DFT results

Calculations on HfNbTi2O8 [Cmm2] with DFT (PBEsol) yield an enthalpy of formation of -3.13 eV/atom.
Calculations on TiRe3S4Te4 [R3m] with DFT-LDA yield an enthalpy of formation of -0.62 eV/atom.
With SevenNet-0 (machine-learned potential), we obtain for Ca<sub>3</sub>MgO<sub>4</sub> [P4/mmm] an enthalpy of formation of -2.85 eV/atom.
With DFT (PBE), we obtain for Na<sub>3</sub>AgH<sub>4</sub>O<sub>4</sub> [Cm] (remark: doubtful: it includes the strain energy of another functional's geometry) an enthalpy of formation of -1.06 eV/atom.
Calculations on VPtSSe<sub>3</sub> [P3m1] with PBE+D3(BJ) yield an enthalpy of formation of -0.53 eV/atom.
Calculations on LaScPb [I4/mmm] with DFT (PBE) yield an enthalpy of formation of -0.52 eV/atom.
Calculations on Ga<sub>2</sub>AlAsSb<sub>2</sub> [P3m1] with r2SCAN meta-GGA yield an enthalpy of formation of -0.32 eV/atom.
With DFT (PBE), we obtain for ordered Mg<sub>0.5</sub>Hg<sub>0.5</sub>S [P-4m2] an enthalpy of formation of -0.78 eV/atom.
Calculations on Ag2HOI [Pnma] with PBE+D4 (remark: doubtful: it includes the strain energy of another functional's geometry) yield an enthalpy of formation of -0.43 eV/atom.
With rev-vdW-DF2, we obtain for BiGeSbTe4 [R3m] an enthalpy of formation of -0.02 eV/atom.
With MACE-MPA-0 (machine-learned potential), we obtain for InSc<sub>2</sub>AlS<sub>6</sub> [R3] an enthalpy of formation of -1.30 eV/atom.
With DFT-LDA, we obtain for Ru4GeSi3 [R3] (remark: doubtful: it includes the strain energy of another functional's geometry) an enthalpy of formation of -0.56 eV/atom.